Simulation summary

1. cubic HfCrCo<sub>4</sub> (F-43m): r2SCAN meta-GGA log-log slope of magnetic moment versus volume 0.89, K 173 GPa
2. Y3Mg4Ag (P4/mmm): r2SCAN meta-GGA log-log slope of magnetic moment versus volume 0.46, K 46.8 GPa
3. tetragonal Ti<sub>4</sub>BBi<sub>2</sub> (I4/m): r2SCAN meta-GGA log-log slope of magnetic moment versus volume 2.58, K 84.7 GPa
4. tetragonal V<sub>2</sub>CoNi (P4/mmm): r2SCAN meta-GGA log-log slope of magnetic moment versus volume 4.07, K 205 GPa